Q: What does r2SCAN with HSE06 band edges give for a substitutional Ce impurity at the Hf site (CeHf) in o-HfO2 in Pca21 (remark: such peaks were too low in GaN; not checked against measurements)?
A: The emission peak if radiative (hole capture at charge -1) is 2.79 eV.

Q: What does r2SCAN with HSE06 band edges give for an As interstitial (As_i) in 3C-GaP (remark: a lower state may be missing; such peaks were too low in GaN)?
A: The emission peak if radiative (hole capture at charge -1) is 1.09 eV.

Task: estimate the r2SCAN with HSE06 band edges result for a substitutional vanadium impurity at the Ge site in tetragonal GeSi3 in P-4m2 (atomically ordered alloy) (remark: such peaks were too low in GaN; this method missed its lab check on levels).
Answer: emission peak if radiative (electron capture at charge 0) 0.65 eV

Q: What does r2SCAN+rVV10 with HSE06 band edges give for a substitutional H impurity at the S site (HS) in 3R-MoS2 in R3m (site 3a, first coordination shell 3 × Mo, average site–Mo distance 2.40 Å) (remark: such peaks were too low in GaN; this method missed its lab check on levels)?
A: The emission peak if radiative (hole capture at charge -1) is 0.74 eV.

Task: estimate the r2SCAN with HSE06 band edges result for a C dopant on a Dy site in bixbyite dysprosium(III) oxide (at the 24d position, 6 × O at ⟨d⟩ = 2.28 Å) (remark: a charge may not be stable; such peaks were too low in GaN; this method missed its lab check on levels).
Answer: emission peak if radiative (hole capture at charge -2) 3.72 eV

Task: estimate the r2SCAN with HSE06 band edges result for a Ti interstitial (Ti_i) in monoclinic GaAl7N8 in Cm (atomically ordered alloy) (remark: a lower state may be missing; an unsure finite-size correction; such peaks were too low in GaN).
Answer: emission peak if radiative (electron capture at charge +3) 2.12 eV

Q: What does r2SCAN with HSE06 band edges give for a Mg interstitial (Mg_i) in tetragonal PbTiO3 (remark: a lower state may be missing; such peaks were too low in GaN)?
A: The emission peak if radiative (hole capture at charge +1) is 1.82 eV.

Q: What does r2SCAN with HSE06 band edges give for interstitial Co in anatase TiO2 in I41/amd (remark: a lower state may be missing; such peaks were too low in GaN)?
A: The emission peak if radiative (hole capture at charge +2) is 0.97 eV.

Task: estimate the r2SCAN with HSE06 band edges result for a substitutional Sb impurity at the Si site (SbSi) in alpha-quartz SiO2 (remark: such peaks were too low in GaN; this method missed its lab check on levels).
Answer: emission peak if radiative (hole capture at charge -1) 2.60 eV

Q: What does r2SCAN with HSE06 band edges give for Br on N's site in beta-Si3N4 in P63/m (on the 2c site with 3 Si neighbours at a mean 1.73 Å) (remark: such peaks were too low in GaN)?
A: The emission peak if radiative (hole capture at charge 0) is 2.10 eV.

Task: estimate the r2SCAN with HSE06 band edges result for a substitutional Cu impurity at the C site (CuC) in 4H-SiC (site 2a, first coordination shell 4 × Si, average site–Si distance 1.89 Å) (remark: a charge may not be stable; such peaks were too low in GaN; this method missed its lab check on levels).
Answer: emission peak if radiative (electron capture at charge +2) 1.31 eV

Q: What does r2SCAN with HSE06 band edges give for a substitutional Mn impurity at the Zr site (MnZr) in orthorhombic ZrO2 in Pca21 (remark: such peaks were too low in GaN; this method missed its lab check on levels)?
A: The emission peak if radiative (hole capture at charge -2) is 1.87 eV.

Task: estimate the r2SCAN with HSE06 band edges result for a substitutional Cu impurity at the Li site (CuLi) in rhombohedral LiNbO3 in R3c (remark: such peaks were too low in GaN; this method missed its lab check on levels).
Answer: emission peak if radiative (electron capture at charge +2) 2.01 eV

Q: What does r2SCAN with HSE06 band edges give for a substitutional As impurity at the B site (AsB) in monoclinic Al7BN8 in Cm (atomically ordered alloy) (remark: such peaks were too low in GaN)?
A: The emission peak if radiative (electron capture at charge +1) is 1.33 eV.

Task: estimate the r2SCAN with HSE06 band edges result for a substitutional Ni impurity at the Al site (NiAl) in wurtzite AlN (remark: such peaks were too low in GaN; this method missed its lab check on levels).
Answer: emission peak if radiative (electron capture at charge 0) 2.32 eV

Task: estimate the r2SCAN with HSE06 band edges result for a substitutional Pb impurity at the Zr site (PbZr) in orthorhombic HfZrO4 in Cmmm (remark: such peaks were too low in GaN).
Answer: emission peak if radiative (hole capture at charge -2) 1.81 eV